Computed values

Crystal	Symmetry	Method	Remark	Heat of formation [eV per atom]
CGeSn	Imm2	r²SCAN	-	0.60
BrCl2Na3	P-6m2	SevenNet-0 (machine-learned potential)	-	-1.77
Na3CuBr4	P-43m	GGA-PBE	-	-1.25
SrSnS2	P21/c	PBE+D3	doubtful: it includes the strain energy of another functional's geometry	-1.40
Mn-Fe-Co-Pd compound MnFeCo3Pd3	P4mm	PET-OMat-S (machine-learned potential)	-	-0.05
MoTiN2 (molybdenum titanium nitride)	P4/mmm	PET-OMAD-S (machine-learned potential)	-	-1.10
ordered PtGa1.75Al0.25	Amm2	WC	-	-0.60
ordered In0.75Ga0.25N	P3m1	r²SCAN	-	-0.18